First-principles data

1. bare TiN(100), reaction Si2Cl6 → Si(SiCl3)Cl2* + Cl* at a full inhibitor layer of aniline (bound by aniline → C6H6N* + ½ H2; 4.5 per nm²), 1.78 nm² cell: r2SCAN+rVV10 Bader charge of the reacting Ti atom at the transition state 1.89 e, Bader charge of the reacting Si atom at the transition state 2.39 e, Bader charge of the reacting Cl atom at the transition state -0.73 e